* Sc4Ga2S (C2/m): r²SCAN electronic DOS at the Fermi energy 0.74 per eV per atom
* RbV3Sb5 (No. 191): r²SCAN+rVV10 electronic DOS at the Fermi energy 0.33 per eV per atom
* MgAgGa (P-6m2): r²SCAN electronic DOS at the Fermi energy 0.28 per eV per atom
* Ba3Sr6Mg (No. 11): r²SCAN electronic DOS at the Fermi energy 0.71 per eV per atom
* Y2PtAuGa4 (No. 38): r²SCAN electronic DOS at the Fermi energy 0.23 per eV per atom
* SrLaZn4 (Pmmm): r²SCAN electronic DOS at the Fermi energy 0.89 per eV per atom
* FeNiPt2 (No. 139): r²SCAN electronic DOS at the Fermi energy 0.85 per eV per atom
* Ba2AuGe (P21/m): r²SCAN electronic DOS at the Fermi energy 0.62 per eV per atom
* YMg3Ag2 (P6/mmm): r²SCAN electronic DOS at the Fermi energy 0.56 per eV per atom
* AgAu2Sn3 (Pnma): r²SCAN electronic DOS at the Fermi energy 0.33 per eV per atom
* Y2Al3Si2 (No. 12): r²SCAN electronic DOS at the Fermi energy 0.27 per eV per atom
* Ag4Au8Ga (No. 25): r²SCAN electronic DOS at the Fermi energy 0.25 per eV per atom
* Zr3Ir7Si4 (No. 12): r²SCAN electronic DOS at the Fermi energy 0.38 per eV per atom
* ScMgZr2O (P4/mmm): r²SCAN electronic DOS at the Fermi energy 0.55 per eV per atom
* MgPt6Sb (No. 123): r²SCAN electronic DOS at the Fermi energy 0.53 per eV per atom
* VNiRuGe (No. 119): r²SCAN electronic DOS at the Fermi energy 0.29 per eV per atom
* Y2Ni3Ge (No. 194): r²SCAN electronic DOS at the Fermi energy 0.53 per eV per atom
* MgCu4Ag (F-43m): r²SCAN electronic DOS at the Fermi energy 0.32 per eV per atom
* C15 HfNi2 (No. 227): r²SCAN electronic DOS at the Fermi energy 0.57 per eV per atom
* Y2Ru2Zn15 (R-3m): r²SCAN electronic DOS at the Fermi energy 0.26 per eV per atom
* ScAlSn (Cmcm): r²SCAN electronic DOS at the Fermi energy 0.38 per eV per atom
* CrNi3Ir (No. 11): r²SCAN electronic DOS at the Fermi energy 1.11 per eV per atom
* EuBiVO5 (No. 2): r²SCAN electronic DOS at the Fermi energy 0.42 per eV per atom
* Sr3AgSn3 (C2/m): r²SCAN electronic DOS at the Fermi energy 0.26 per eV per atom